Within DD-PBE0, H at an interstitial site in amorphous In-Ga-Zn oxide (In:Ga:Zn = 2:3:1 at. ratio) (avg. over sites) (remark: a learned potential made the glass; not checked against measurements; in r2SCAN it would probably ionise first at some sites) is found to have a lowest single-hop barrier (charge -1, H moves among the metals) of 0.95 eV.
Within HSE06 on r2SCAN+rVV10 geometries, an M-phase (P21/c) ZrO2 (001) film with 6 layers of metal ions and vacuum on both sides (double-sided H2O adsorption, 3 per side per 27 Å² cell) (remark: not checked against measurements; some molecules are loosely bound and turn easily; sensitive to the arrangement of H; the k-mesh can miss a band edge) is found to have an electron affinity (from the bulk band edge, face with the higher vacuum level) of 2.61 eV and an electron affinity (from the bulk band edge, face with the lower vacuum level) of 1.61 eV.
Trimethylamine adsorbed on clean Mo(110) surface (supercell area of 1.12 nm²) was studied in r2SCAN+rVV10, where its shortest distance from the molecule's N to the surface's Mo equals 2.40 Å and its net Bader charge of the adsorbed molecule equals -0.03 e.
Within DD-RSH-CAM, W on In's site in InAl7N8 (Cm) (an ordered alloy) is found to have a distance from the W atom to its nearest neighbour, N (charge +3) of 1.85 Å, a displacement of the W atom from the lattice site (charge +3) of 0.04 Å, a distance from the W atom to its nearest neighbour, N (charge +2) of 1.90 Å, a displacement of the W atom from the lattice site (charge +2) of 0.07 Å, a distance from the W atom to its nearest neighbour, N (charge +1) of 1.96 Å and a displacement of the W atom from the lattice site (charge +1) of 0.12 Å.
Within PBEsol on HSE06 geometries, the Au_i defect in diamond cubic elemental silicon (charge 0, spin 1/2, about Td symmetry, nucleus: Si with 4 Si at 2.34 to 2.44 Å and 1 Au at 2.49 Å, 2.49 Å from the atom with the most spin, mean of 4 alike) (remark: this charge is never the stable one; probably depends on the cell's size; the isotropic part lacks core polarization) is found to have an isotropic ²⁹Si hyperfine coupling a of -44.3 MHz and an axial ²⁹Si hyperfine coupling b (A∥ = a + 2b) of 0.25 MHz.
AlB2-type titanium diboride (DFT-r2SCAN optimised crystal structure) was studied in HSE06, where its mean Fermi velocity equals 7.77 ×10⁵ m/s.
Within r2SCAN+rVV10, Pca2₁ HfO2 with 3.12% Mg on cation sites, compensated by vacancies on 1.56% of O sites (biaxially strained (+3%) (111) film, one Hf31MgO63 special quasi-random supercell, monodomain state, direction 1 the long axis and direction 3 the polar axis, with P measured from fluorite) (remark: not checked against measurements) is found to have an elastic constant C44 of 72 GPa, an elastic constant C55 of 43 GPa and an elastic constant C66 of 91 GPa.
A surface O atom (bonded to 3 Hf; 4.7 Å below the adsorbate-free surface's top heavy atom; one of 3 alike) beside intact adsorbed SiMe3Cl on fluorinated monoclinic HfO2(-111) surface (18.3 F/nm²) (areal coverage of 0.76 per square nanometer) was studied in r2SCAN ΔSCF on r2SCAN+rVV10 geometries (remark: its lab check passed, but had no case like this; the surface is metastable, as it has a lower form; a bond of the surface opens), where its core-level O 1s binding energy (from the vacuum level of the adsorbate-free surface, calibrated to one measured line) equals 537.36 eV, its core-level O 1s binding-energy shift (relative to the substrate's own line) equals -0.48 eV, its initial-state part of the O 1s shift (relative to the substrate's own line) equals -0.38 eV and its final-state (screening) part of the O 1s shift (relative to the substrate's own line) equals -0.10 eV.
a-In-Ga-Zn-O with an In:Ga:Zn atomic ratio of 2:1:1 was studied in DD-PBE0 (remark: a learned potential made the glass; larger cells give narrower gaps), where its calculated gap with tail states equals 3.19 eV.
Within r2SCAN+rVV10, t-phase ZrO2 (P42/nmc) with 3.12% Zn (cation-site basis) and 1.56% compensating O vacancies (O-site basis) (0% biaxial strain relative to the polar phase's (001) plane, lowest-energy orientation for this phase, one Zr31ZnO63 SQS cell) is found to have a mean Bader charge of Zn of 1.35 e, a mean Bader charge of Zr of 2.69 e and a mean Bader charge of O of -1.35 e.
Within ωB97M-V/SMD//B3LYP-D4, GeH(SiH3)2–GeH3 in aqueous solution (pre-attack state, target bond denoted by the dash) is found to have a Ge-Ge Wiberg bond order (bond to the leaving group) of 0.99, an intrinsic atomic orbital charge on the central Ge of -0.08 e, an intrinsic atomic orbital charge on the leaving Ge of 0.29 e, a HOMO energy of -9.432 eV and a LUMO energy (may be a diffuse state) of 1.057 eV.
The band of the Al-F stretch of F bonded to Al (the higher in wavenumber of 2 such; one mode per cell) on a-Al2O3 with an areal F density of 7.2 atoms nm⁻² (simulation cell of 1.1 nm²) was studied in PBEsol (remark: one small patch, and a learned potential made the glass), where its mean length of the stretching bonds equals 1.641 Å.